HSE gives ordered Cs2NaAs0.5P0.5 in P-6m2 (remark: doubtful: it relaxed to a cell whose proportions differ from the given one's by over 8%) a theoretical band gap of 0.71 eV.

r²SCAN gives SnGe5SiC in Pm a theoretical band gap of 0.00 eV.

r²SCAN+SOC gives Hf4ZrRh in P4/mmm a theoretical band gap of 0.00 eV.

WC gives Ca2AgSb in Fm-3m a theoretical band gap of 0.00 eV.

M11 gives TiPtSn in F-43m (in the unit cell of TiPtGe) a theoretical band gap of 5.96 eV.

HSE12+SOC gives TiTaNi in Fmmm a theoretical band gap of 0.00 eV.

TPSS predicts that RbIn2TlSe4 in P-6m2 (+1% biaxial strain in the (10-10) plane) has a theoretical band gap of 0.85 eV.

LDA predicts that CdZnS2 in P-4m2 (+1.6% uniaxial strain along [001], other dimensions held) has a theoretical band gap of 1.10 eV.

PBEsol0 predicts that Ga2BN2P in Imm2 has a theoretical band gap of 2.84 eV.

DD-r²SCANH predicts that ordered Sc0.25Ga0.25Al0.5N in R3m (under biaxial strain of +1.5% in the (0001) plane) has a theoretical band gap of 4.24 eV.

optB88-vdW gives Li2O in Fm-3m (+2.25% shear strain between [001] and [110]) a theoretical band gap of 5.37 eV. Measurements on unstrained Li2O (Fm-3m) find a band gap of 8.0 eV (single crystal).

WC predicts that In3NbS4 in I-43m has a theoretical band gap of 1.92 eV.